Within RPBE-D3(0) on r²SCAN+rVV10 geometries, a single H2S molecule on a suspended graphene membrane with one hydrogen-passivated pore (six atoms of one ring removed, 6 edge sites, one H per site) (remark: r2SCAN+rVV10 missed its lab check on the few such cases measured) is found to have an adsorption energy at the physisorption minimum (negative for binding) of -0.310 eV.

Within HSE06-D3//r²SCAN+rVV10, AlMe2Cl adsorbed on bare α-quartz SiO2(0001), closed by siloxane bridges (coverage 0.70 per nm², intact) (remark: not checked against measurements) is found to have an Ead with ½ E([AlMe2Cl]2) as the gas-phase reference of 0.04 eV.

The reaction GaH(g) → GaH* (adsorption of a growth species) on clean GaN(0001)-(2×2) surface with Ga adatoms (slab model with a 1.05 nm² lateral cell) was studied in RPBE//r²SCAN+rVV10 (remark: not checked against measurements), where its ΔE_ads (negative when energetically favorable) equals -2.05 eV.

AlMe3 adsorbed on β-Si3N4(0001) with 6.0 Cl and 6.0 NH per nm² (coverage 0.67 per nm², intact) was studied in r²SCAN+rVV10 (remark: not checked against measurements; at best metastable, as a reacted form is lower in r2SCAN+rVV10), where its adsorption energy with respect to half a free trimethylaluminum dimer equals 0.18 eV.

AlCl3 on OH/H-terminated Ge(100)-(2×1), one of each per dimer, with the OH groups all on one side of the dimer row (associative (non-dissociative) adsorption at 0.78 nm⁻²) was studied in ωB97M-V//r²SCAN+rVV10 (remark: not checked against measurements), where its adsorption energy with respect to 1/2 Al2Cl6(g) equals -1.74 eV.

The reaction P2(g) → P2* (adsorption of a growth species) on clean Si(111)-(2×2) adatom reconstruction (slab model with a 1.54 nm² lateral cell) was studied in RPBE//r²SCAN+rVV10 (remark: not checked against measurements; a bond of the slab itself opens; includes a rearrangement of the surface), where its ΔE_ads (negative when energetically favorable) equals -2.28 eV.